First-principles data

## Ir2PtNi (I-4m2)
PET-OMat-S (machine-learned potential) results
formation enthalpy: 0.0 eV atom⁻¹